Calculated properties

[hybrid DFT (HSE06)] thortveitite-type In2Ge2O7 (C2/m): calculated minimum direct energy gap = 3.89 eV, calculated fundamental gap including spin–orbit effects = 3.90 eV, crystallographic density D_x = 5.67 g/cm^3, ΔE vs. competing phases = -27 meV atom⁻¹; vs lab value: band gap = 4.43 eV